HSE gives a complex of the In vacancy and Ga-site Si in InGaZnO4 (indium gallium zinc oxide) [No. 10] (Ga and Zn ordered in rows, charge -1, spin 1/2, on the In site with 6 O at a mean 2.19 Å, about C1 symmetry, nucleus: In with 6 O at 2.09 to 2.25 Å, 2.24 Å from the atom with the most spin) a C_Q(¹¹⁵In) of 164 MHz, an asymmetry of the EFG tensor of 0.57, an integrated spin magnetization in the atom's Voronoi volume of -0.005 electrons, a s-projected spin magnetization within the atom's PAW sphere of -0.003 electrons and a p-projected spin magnetization within the atom's PAW sphere of -0.005 electrons. HSE predicts that F on O's site next to Mg on In's site in bixbyite In2O3 [Ia-3] (charge +1, spin 1/2, on the In site with 6 O at a mean 2.18 Å, about C1 symmetry, nucleus: In with 6 O at 2.12 to 2.29 Å, 2.29 Å from the atom with the most spin) has a C_Q(¹¹⁵In) of 179 MHz, an asymmetry of the EFG tensor of 0.52, an integrated spin magnetization in the atom's Voronoi volume of -0.006 electrons, a s-projected spin magnetization within the atom's PAW sphere of -0.002 electrons, a p-projected spin magnetization within the atom's PAW sphere of -0.005 electrons and a d-orbital spin population in the atom's PAW sphere of -0.001 electrons.